Calculated properties

orthorhombic W$_2$Rh$_3$B$_5$ in Imm2, orthorhombic by DFT (r2SCAN) → average volume of tungsten atoms by Bader partitioning 12.4 Å3, average volume of rhodium atoms by Bader partitioning 15.0 Å3, average volume of boron atoms by Bader partitioning 7.1 Å3
triclinic Bi$_3$In$_4$S$_{10}$ in P$\bar{1}$, triclinic by DFT (r2SCAN) → average volume of bismuth atoms by Bader partitioning 24.1 Å3, average volume of indium atoms by Bader partitioning 15.3 Å3, average volume of sulfur atoms by Bader partitioning 26.6 Å3
orthorhombic ScMnGa$_2$ in Cmcm, orthorhombic by DFT (r2SCAN) → average volume of scandium atoms by Bader partitioning 11.9 Å3, average volume of manganese atoms by Bader partitioning 15.6 Å3, average volume of gallium atoms by Bader partitioning 20.1 Å3
orthorhombic Mg$_2$Pt$_3$Cu$_2$ in Cmmm, orthorhombic by DFT (r2SCAN) → average volume of magnesium atoms by Bader partitioning 5.2 Å3, average volume of platinum atoms by Bader partitioning 22.8 Å3, average volume of copper atoms by Bader partitioning 11.2 Å3
C34H26 in P-1 by r2SCAN+rVV10 → average volume of carbon atoms by Bader partitioning 11.1 Å3, average volume of hydrogen atoms by Bader partitioning 6.9 Å3
rhombohedral Li$_2$SrAg$_2$Sb$_2$ in R$\bar{3}$m, rhombohedral by DFT (r2SCAN) → average volume of lithium atoms by Bader partitioning 3.9 Å3, average volume of strontium atoms by Bader partitioning 20.9 Å3, average volume of silver atoms by Bader partitioning 26.2 Å3, average volume of antimony atoms by Bader partitioning 40.8 Å3
NiRhIr2 in Pmm2 by DFT (r2SCAN) → average volume of nickel atoms by Bader partitioning 10.0 Å3, average volume of rhodium atoms by Bader partitioning 13.5 Å3, average volume of iridium atoms by Bader partitioning 14.7 Å3
orthorhombic MgZr$_2$In$_3$ in Cmmm, orthorhombic by DFT (r2SCAN) → average volume of magnesium atoms by Bader partitioning 7.1 Å3, average volume of zirconium atoms by Bader partitioning 18.9 Å3, average volume of indium atoms by Bader partitioning 28.6 Å3
trigonal KNaPdF$_6$ in P312, trigonal by DFT (r2SCAN) → average volume of potassium atoms by Bader partitioning 20.5 Å3, average volume of sodium atoms by Bader partitioning 8.3 Å3, average volume of palladium atoms by Bader partitioning 10.4 Å3, average volume of fluorine atoms by Bader partitioning 17.0 Å3
orthorhombic CaY$_2$Se$_4$ in Pnma, orthorhombic by r2SCAN+rVV10 → average volume of calcium atoms by Bader partitioning 14.2 Å3, average volume of yttrium atoms by Bader partitioning 15.1 Å3, average volume of selenium atoms by Bader partitioning 35.4 Å3
orthorhombic La$_2$CoNiSn$_4$ in Amm2, orthorhombic by DFT (r2SCAN) → average volume of lanthanum atoms by Bader partitioning 23.9 Å3, average volume of cobalt atoms by Bader partitioning 16.8 Å3, average volume of nickel atoms by Bader partitioning 16.7 Å3, average volume of tin atoms by Bader partitioning 27.2 Å3
tetragonal BaAcCrO$_4$ in I4mm, tetragonal by r2SCAN+U → average volume of barium atoms by Bader partitioning 21.7 Å3, average volume of chromium atoms by Bader partitioning 7.6 Å3, average volume of actinium atoms by Bader partitioning 21.2 Å3, average volume of oxygen atoms by Bader partitioning 13.0 Å3